- InNbP2O8 in C2/m: r²SCAN calculated band gap E_g 2.02 eV
- Y2ZnPtO6 in C2/m: HSE06 calculated band gap E_g 3.60 eV
- C7H3ClN2O2 in P-1, 3 GPa: rVV10 calculated band gap E_g 2.28 eV
- Ba4PbBr10 (barium lead bromide) in I4/m: GAM effective mass of electrons 1.49 mₑ
- FeWS2Se2 in C2/m: r²SCAN magnetization M 0.50 μB/atom
- Zr3Pt2NiGe3 (zirconium platinum nickel germanide) in P3m1, (11-20) in-plane biaxial strain of +1%: HSE06 relative change in the (11-20) interplanar spacing -0.794 %
- ZrFeC2 (zirconium iron carbide) in P4/nmm: HSE06 (remark: doubtful: it includes the strain energy of another functional's geometry) formation enthalpy -0.05 eV/atom
- Co6AlGa in P4/mmm, +1.5% biaxial strain in the (110) plane, other dimensions held: PBEsol mean nearest-neighbor separation 2.490 Å, smallest first-neighbour distance of gallium 2.489 Å, d_max from Ga to its first coordination shell 2.596 Å
- intermetallic NbPt5Zn2 in I4/mmm, (001) in-plane biaxial strain of -1%: r²SCAN relative change in the (001) interplanar spacing 1.338 %
- Zr2FeSi3 in P63/mmc: optB86b-vdW density of states N(E) averaged over approximately E_F ± 0.4 eV 0.666 states/eV per atom
- In3BN2Sb2 in Pm: BEEF-vdW density of states N(E) averaged over approximately E_F ± 0.2 eV 0.173 states/eV per atom
- RuSe4 in C2/m: r2SCAN+rVV10 unit-cell edge length a 11.77 Å, b-axis length 3.790 Å, lattice parameter c 4.891 Å, ρ_calc 6.519 g/cm³, mean nearest-neighbor separation 2.427 Å, ∠(a, c) of the conventional cell 103.1 deg
- Mg6MnAs2 (magnesium manganese arsenide) in P-62m, +0.75% [0001] uniaxial strain: HSE06 density of states N(E) averaged over approximately E_F ± 0.2 eV 0.216 states/eV per atom, spin polarization near the Fermi level -78.21 %, maximum atom-resolved spin moment 4.256 μB
- AgAlSnS4 in C2, on the lattice of AgAlGeS4: HSE06 mean nearest-neighbor separation 2.293 Å, average nearest-neighbor distance at the 4-coordinate Sn site 2.399 Å
- Cs2CuBrCl6 in I4/mmm, [001], [100] shear strain component = +4.5%: HSE06 calculated band gap E_g 1.55 eV
- intermetallic Y2PtZn in P4/mmm: r2SCAN+rVV10 density of states N(E) averaged over approximately E_F ± 0.2 eV 0.530 states/eV per atom, Fermi-surface average of v_F 5.162 10⁵ m/s